First-principles data

tetragonal CuSrO₂
functional: PBEsol
second-order elastic constant C33: 174.7 GPa
second-order elastic constant C44: 54.61 GPa
Hill-averaged Poisson ratio: 0.257
longitudinal acoustic velocity (polycrystalline average): 6.104 km/s
polycrystalline shear wave velocity: 3.490 km/s
θ_D from the mean sound velocity: 490.9 K

PdV₂ in P4/nmm
functional: PBEsol
second-order elastic constant C33: 254.0 GPa
second-order elastic constant C44: 50.35 GPa
Hill-averaged Poisson ratio: 0.372
longitudinal acoustic velocity (polycrystalline average): 5.683 km/s
polycrystalline shear wave velocity: 2.567 km/s
θ_D from the mean sound velocity: 361.9 K

Hf₂CSi in P6₃/mmc
functional: PBEsol
second-order elastic constant C33: 315.0 GPa
second-order elastic constant C44: 137.8 GPa
Hill-averaged Poisson ratio: 0.227
longitudinal acoustic velocity (polycrystalline average): 5.486 km/s
polycrystalline shear wave velocity: 3.259 km/s
θ_D from the mean sound velocity: 434.2 K

Ir₂RuY₄ in R3̄m
functional: PBEsol
second-order elastic constant C33: 144.8 GPa
second-order elastic constant C44: 55.69 GPa
Hill-averaged Poisson ratio: 0.335
longitudinal acoustic velocity (polycrystalline average): 4.183 km/s
polycrystalline shear wave velocity: 2.083 km/s
θ_D from the mean sound velocity: 249.5 K

Y2ScIn2 in P4/mbm
functional: PBEsol
second-order elastic constant C33: 92.40 GPa
second-order elastic constant C44: 53.90 GPa
Hill-averaged Poisson ratio: 0.230
longitudinal acoustic velocity (polycrystalline average): 4.645 km/s
polycrystalline shear wave velocity: 2.749 km/s
θ_D from the mean sound velocity: 304.4 K

Sc₂Y₃Sb₃ in P6₃/mcm
functional: HSE06
second-order elastic constant C33: 147.6 GPa
second-order elastic constant C44: 42.13 GPa
Hill-averaged Poisson ratio: 0.252

Co₂Fe₂Mn₃ in R3̄m
functional: PBEsol
second-order elastic constant C33: 625.0 GPa
second-order elastic constant C44: 146.5 GPa
Hill-averaged Poisson ratio: 0.269
longitudinal acoustic velocity (polycrystalline average): 7.569 km/s
polycrystalline shear wave velocity: 4.255 km/s
θ_D from the mean sound velocity: 653.0 K

Sc5In3N8 in P4mm
functional: PBEsol
second-order elastic constant C33: 333.2 GPa
second-order elastic constant C44: 139.8 GPa
Hill-averaged Poisson ratio: 0.230

Sn₂Au₂CaSr in P3̄m1
functional: PBEsol
second-order elastic constant C33: 69.96 GPa
second-order elastic constant C44: 26.97 GPa
Hill-averaged Poisson ratio: 0.249
longitudinal acoustic velocity (polycrystalline average): 3.487 km/s
polycrystalline shear wave velocity: 2.016 km/s
θ_D from the mean sound velocity: 228.8 K

Ge₄C in R3̄m
functional: PBEsol
second-order elastic constant C33: 205.9 GPa
second-order elastic constant C44: 52.61 GPa
Hill-averaged Poisson ratio: 0.253
calculated Vickers hardness (empirical relation): 7.754 GPa
longitudinal acoustic velocity (polycrystalline average): 5.321 km/s
polycrystalline shear wave velocity: 3.062 km/s

ordered ScSe₀.₈S₀.₂ in I4/m
functional: PBEsol
second-order elastic constant C33: 227.1 GPa
second-order elastic constant C44: 30.81 GPa
Hill-averaged Poisson ratio: 0.281
longitudinal acoustic velocity (polycrystalline average): 5.551 km/s
polycrystalline shear wave velocity: 3.061 km/s
θ_D from the mean sound velocity: 379.6 K

ZnMgSiGeP₄ in I4̄
functional: PBEsol
second-order elastic constant C33: 110.3 GPa
second-order elastic constant C44: 52.89 GPa
Γ-point frequency of the computational cell's topmost phonon branch: 457.5 1/cm
ΔE_mix vs. I4̄ MgZnSi₂P₄ and I4̄ MgZnGe₂P₄: 1.524 meV atom⁻¹
Hill-averaged Poisson ratio: 0.286
longitudinal acoustic velocity (polycrystalline average): 6.418 km/s

Li2AgAsS4 in I-42m
functional: PBEsol
second-order elastic constant C33: 45.33 GPa
second-order elastic constant C44: 14.68 GPa
Hill-averaged Poisson ratio: 0.353
longitudinal acoustic velocity (polycrystalline average): 4.243 km/s
polycrystalline shear wave velocity: 2.022 km/s
θ_D from the mean sound velocity: 248.3 K

Zr2TaSiC4 in P3m1
functional: PBEsol
second-order elastic constant C33: 303.3 GPa
second-order elastic constant C44: 28.25 GPa
Hill-averaged Poisson ratio: 0.365
longitudinal acoustic velocity (polycrystalline average): 6.050 km/s
polycrystalline shear wave velocity: 2.791 km/s
θ_D from the mean sound velocity: 388.0 K

Pt₇Hf in I4/mmm
functional: PBEsol
second-order elastic constant C33: 357.4 GPa
second-order elastic constant C44: 111.1 GPa
Hill-averaged Poisson ratio: 0.351
longitudinal acoustic velocity (polycrystalline average): 4.307 km/s
polycrystalline shear wave velocity: 2.061 km/s
θ_D from the mean sound velocity: 277.0 K

Zn₅PdPt₄ in P4/mmm
functional: PBEsol
second-order elastic constant C33: 230.8 GPa
second-order elastic constant C44: 88.04 GPa
Hill-averaged Poisson ratio: 0.339
longitudinal acoustic velocity (polycrystalline average): 4.476 km/s
polycrystalline shear wave velocity: 2.211 km/s
θ_D from the mean sound velocity: 307.3 K

GaY₈Se₄S₃ in R3̄m
functional: HSE06
second-order elastic constant C33: 129.4 GPa
second-order elastic constant C44: 69.00 GPa
Hill-averaged Poisson ratio: 0.238

NbRuC in P4/nmm
functional: PBEsol
second-order elastic constant C33: 533.8 GPa
second-order elastic constant C44: 162.2 GPa
Hill-averaged Poisson ratio: 0.251
longitudinal acoustic velocity (polycrystalline average): 7.474 km/s
polycrystalline shear wave velocity: 4.312 km/s
θ_D from the mean sound velocity: 621.5 K

Bi₂Sr₅O₂ in P4/mmm
functional: PBEsol
second-order elastic constant C33: 85.85 GPa
second-order elastic constant C44: 25.88 GPa
Hill-averaged Poisson ratio: 0.262
longitudinal acoustic velocity (polycrystalline average): 3.729 km/s
polycrystalline shear wave velocity: 2.116 km/s
θ_D from the mean sound velocity: 230.1 K

ordered ScSe₀.₅S₀.₅ in P6₃/mmc
functional: PBEsol
second-order elastic constant C33: 178.2 GPa
second-order elastic constant C44: 89.37 GPa
Hill-averaged Poisson ratio: 0.253
longitudinal acoustic velocity (polycrystalline average): 6.313 km/s
polycrystalline shear wave velocity: 3.632 km/s
θ_D from the mean sound velocity: 456.2 K

InTi₅ in P6̄2m
functional: PBEsol
second-order elastic constant C33: 215.2 GPa
second-order elastic constant C44: 48.58 GPa
Hill-averaged Poisson ratio: 0.308
longitudinal acoustic velocity (polycrystalline average): 5.779 km/s
polycrystalline shear wave velocity: 3.043 km/s
θ_D from the mean sound velocity: 391.5 K

Ti2TaGe2 in P4/mbm
functional: HSE06
second-order elastic constant C33: 217.2 GPa
second-order elastic constant C44: 114.5 GPa
Hill-averaged Poisson ratio: 0.252
longitudinal acoustic velocity (polycrystalline average): 5.867 km/s
polycrystalline shear wave velocity: 3.378 km/s
θ_D from the mean sound velocity: 444.3 K

SrFe2O6 in P-31m
functional: r2SCAN
remark: not the ground state
second-order elastic constant C33: 140.1 GPa
second-order elastic constant C44: 45.14 GPa
Γ-point frequency of the computational cell's topmost phonon branch: 691.5 1/cm
largest single-site spin moment (m_max): 2.470 μB
Hill-averaged Poisson ratio: 0.311
longitudinal acoustic velocity (polycrystalline average): 6.435 km/s

Fe₃V₂Ta in P4/mmm
functional: PBEsol
second-order elastic constant C33: 427.5 GPa
second-order elastic constant C44: 89.99 GPa
Hill-averaged Poisson ratio: 0.324
longitudinal acoustic velocity (polycrystalline average): 6.171 km/s
polycrystalline shear wave velocity: 3.151 km/s
θ_D from the mean sound velocity: 457.8 K

RbCsH₂Cl₄ in I422
functional: PBEsol
second-order elastic constant C33: 19.03 GPa
second-order elastic constant C44: 5.41 GPa
Hill-averaged Poisson ratio: 0.306
longitudinal acoustic velocity (polycrystalline average): 2.784 km/s
polycrystalline shear wave velocity: 1.471 km/s
θ_D from the mean sound velocity: 162.0 K

LaCa₄ in R3̄m
functional: PBEsol
second-order elastic constant C33: 35.38 GPa
second-order elastic constant C44: 9.48 GPa
Hill-averaged Poisson ratio: 0.294
longitudinal acoustic velocity (polycrystalline average): 3.561 km/s
polycrystalline shear wave velocity: 1.922 km/s
θ_D from the mean sound velocity: 188.6 K

IrCoLaGe₂ in I4̄m2
functional: PBEsol
second-order elastic constant C33: 184.3 GPa
second-order elastic constant C44: 90.54 GPa
Hill-averaged Poisson ratio: 0.264
longitudinal acoustic velocity (polycrystalline average): 4.824 km/s
polycrystalline shear wave velocity: 2.731 km/s
θ_D from the mean sound velocity: 348.2 K

Ni₂PdGe₂Si in P4mm
functional: HSE06
second-order elastic constant C33: 271.6 GPa
second-order elastic constant C44: 48.24 GPa
Hill-averaged Poisson ratio: 0.352
longitudinal acoustic velocity (polycrystalline average): 5.117 km/s
polycrystalline shear wave velocity: 2.443 km/s
θ_D from the mean sound velocity: 340.5 K

Zn₃Hf₅ in P4/mmm
functional: PBEsol
second-order elastic constant C33: 142.2 GPa
second-order elastic constant C44: 96.44 GPa
Hill-averaged Poisson ratio: 0.307
longitudinal acoustic velocity (polycrystalline average): 3.977 km/s
polycrystalline shear wave velocity: 2.097 km/s
θ_D from the mean sound velocity: 263.4 K

Al₃CoSc₂ in P6₃/mmc
functional: PBEsol
second-order elastic constant C33: 231.7 GPa
second-order elastic constant C44: 89.87 GPa
Hill-averaged Poisson ratio: 0.206
longitudinal acoustic velocity (polycrystalline average): 7.482 km/s
polycrystalline shear wave velocity: 4.553 km/s
θ_D from the mean sound velocity: 591.5 K

InZr₄C₂S in P6̄m2
functional: PBEsol
second-order elastic constant C33: 265.6 GPa
second-order elastic constant C44: 104.7 GPa
Hill-averaged Poisson ratio: 0.217
longitudinal acoustic velocity (polycrystalline average): 6.489 km/s
polycrystalline shear wave velocity: 3.900 km/s
θ_D from the mean sound velocity: 504.7 K

VTiHf₂N₄ in R3̄m
functional: r2SCAN
second-order elastic constant C33: 482.9 GPa
second-order elastic constant C44: 201.6 GPa
Hill-averaged Poisson ratio: 0.239
longitudinal acoustic velocity (polycrystalline average): 7.066 km/s
polycrystalline shear wave velocity: 4.136 km/s
θ_D from the mean sound velocity: 625.4 K